Calculations on the etch step (*Si)2(*SiH)Si(OH) + HF(g) → (*Si)2SiF(OH) + *SiH2 (HF breaking the Si-Si dimer bond) on Si(100)-(2×1), with one OH and one H on each dimer, and every OH on the same side of the row (1.18 nm² cell) with r2SCAN+rVV10 yield a zero-point correction to the activation barrier (from the adsorbed state) of -0.17 eV, a zero-point correction to the transition-state energy (relative to the separated reactants) of -0.07 eV, a zero-point correction to the adsorption energy before reaction of 0.1 eV and a zero-point correction to the reaction energy (from the separated reactants to the product) of 0.03 eV.